{"compound": "Hf2VC3", "space_group": "C2/m", "system": "+2% uniaxial strain along [010], other dimensions held", "method": "PET-OMAD-S (machine-learned potential)", "energy relative to the unstrained cell [meV/atom]": 6.400, "uniaxial stress, positive in tension [GPa]": 9.168}
{"compound": "Ta3Nb5N8", "space_group": "P3m1", "system": "under biaxial strain of -3% in the (0001) plane", "method": "PET-OMat-S (machine-learned potential)", "energy relative to the unstrained cell [meV/atom]": 48.09, "mean in-plane stress, positive in tension [GPa]": -24.26}
{"compound": "CuHgSBr", "space_group": "Pmma", "system": "+1% biaxial strain in the (100) plane", "method": "GGA-PBE", "energy relative to the unstrained cell [meV/atom]": 0.566, "mean in-plane stress, positive in tension [GPa]": 0.397}
{"compound": "Ga5AlAs6", "space_group": "P3m1", "system": "uniaxially strained by -0.8% along [1-100]", "method": "PET-OMAD-S (machine-learned potential)", "energy relative to the unstrained cell [meV/atom]": 0.420, "uniaxial stress, positive in tension [GPa]": -0.762}
{"compound": "Cs4MgAs2Cl12", "space_group": "R-3m", "system": "under biaxial strain of +1% in the (10-10) plane", "method": "MACE-MPA-0 (machine-learned potential)", "energy relative to the unstrained cell [meV/atom]": 0.521, "mean in-plane stress, positive in tension [GPa]": 0.256}
{"compound": "GaAlP2", "space_group": "Cm", "system": "-2.25% strain along the [010] axis, no transverse cell relaxation", "method": "SevenNet-0 (machine-learned potential)", "energy relative to the unstrained cell [meV/atom]": 3.995, "uniaxial stress, positive in tension [GPa]": -2.802}
{"compound": "Hf2ZrTaSe8", "system": "sheet, +0.5% uniaxial strain in its plane, at right angles to a shortest lattice vector", "method": "PET-OMat-S (machine-learned potential)", "energy relative to the unstrained cell [meV/atom]": 0.209, "uniaxial stress, positive in tension [N/m]": 0.327}
{"compound": "Y2Sc5N7", "space_group": "Immm", "system": "strained +4.5% in shear between [010] and [001]", "method": "MACE-MPA-0 (machine-learned potential)", "energy relative to the unstrained cell [meV/atom]": 11.76, "shear stress [GPa]": 6.724}
{"compound": "HfSi2O6", "space_group": "C222", "system": "strained +4.5% in shear between [001] and [100]", "method": "GGA-PBE", "energy relative to the unstrained cell [meV/atom]": 2.225, "shear stress [GPa]": 0.999}
{"compound": "Cd3Se2Te", "space_group": "P3m1", "system": "under biaxial strain of +1% in the (0001) plane", "method": "bond-order (force field)", "energy relative to the unstrained cell [meV/atom]": 1.468, "mean in-plane stress, positive in tension [GPa]": 0.782}
{"compound": "MgZnSn4O10", "space_group": "Amm2", "system": "under biaxial strain of -1% in the (001) plane", "method": "PET-OMat-S (machine-learned potential)", "energy relative to the unstrained cell [meV/atom]": 1.860, "mean in-plane stress, positive in tension [GPa]": -2.328}
{"compound": "Ge9Si", "space_group": "I-4m2", "system": "under biaxial strain of +1.2% in the (001) plane", "method": "PET-OMat-S (machine-learned potential)", "energy relative to the unstrained cell [meV/atom]": 2.287, "mean in-plane stress, positive in tension [GPa]": 1.275}
{"compound": "Y2CoGa8", "space_group": "P4/mmm", "system": "+1% uniaxial strain along [001]", "method": "MACE-MPA-0 (machine-learned potential)", "energy relative to the unstrained cell [meV/atom]": 0.598, "uniaxial stress, positive in tension [GPa]": 1.039}
{"compound": "AuSn4", "space_group": "Ccce", "system": "uniaxially strained by +2.4% along [001]", "method": "LDA", "remark": "doubtful", "energy relative to the unstrained cell [meV/atom]": 3.368}
{"compound": "HfZrTi2O8", "space_group": "P-4m2", "system": "under biaxial strain of -2.4% in the (110) plane", "method": "r²SCAN", "energy relative to the unstrained cell [meV/atom]": 10.22, "mean in-plane stress, positive in tension [GPa]": -5.136}
{"compound": "cubic BaZrO3", "system": "uniaxially strained by -2% along [111]", "method": "RPBE", "energy relative to the unstrained cell [meV/atom]": 4.352, "uniaxial stress, positive in tension [GPa]": -4.289}
{"compound": "CdZn3S2Te2", "space_group": "P-4m2", "system": "(001) plane strained biaxially by +1.6%, remaining dimensions unchanged", "method": "LDA", "energy relative to the unstrained cell [meV/atom]": 5.064, "mean in-plane stress, positive in tension [GPa]": 2.001}
{"compound": "half-Heusler NbCoSn", "system": "(001) plane strained biaxially by +1.5%, remaining dimensions unchanged", "method": "GGA-PBE", "energy relative to the unstrained cell [meV/atom]": 8.873, "mean in-plane stress, positive in tension [GPa]": 5.282}
{"compound": "HfTiO4", "space_group": "I-4m2", "system": "under biaxial strain of +1% in the (110) plane", "method": "CHGNet 0.3.0 (machine-learned potential)", "energy relative to the unstrained cell [meV/atom]": 1.205, "mean in-plane stress, positive in tension [GPa]": 1.526}
{"compound": "B4N3P", "space_group": "R-3m", "system": "strained +1.5% in shear between [1-100] and [11-20]", "method": "r²SCAN+D3(BJ)", "energy relative to the unstrained cell [meV/atom]": 1.500, "shear stress [GPa]": 2.881}
{"compound": "Y10Ge3Si3", "space_group": "P-62m", "system": "uniaxially strained by -0.75% along [0001]", "method": "PET-OMAD-S (machine-learned potential)", "energy relative to the unstrained cell [meV/atom]": 0.409, "uniaxial stress, positive in tension [GPa]": -0.715}
{"compound": "HfZrSnS6", "space_group": "P3m1", "system": "(0001) plane strained biaxially by +2%, remaining dimensions unchanged", "method": "PBE+D3(BJ)", "energy relative to the unstrained cell [meV/atom]": 8.142, "mean in-plane stress, positive in tension [GPa]": 3.072}
{"compound": "Tl2Y2S3O", "space_group": "Pm", "system": "(001) plane strained biaxially by +2%, remaining dimensions unchanged", "method": "PET-MAD-S 1.6 (machine-learned potential)", "energy relative to the unstrained cell [meV/atom]": 12.81, "mean in-plane stress, positive in tension [GPa]": 2.454}
{"compound": "YScSi2O7", "space_group": "C2", "system": "+3.6% biaxial strain in the (001) plane, other dimensions held", "method": "PET-MAD-S 1.6 (machine-learned potential)", "energy relative to the unstrained cell [meV/atom]": 32.09, "mean in-plane stress, positive in tension [GPa]": 10.96}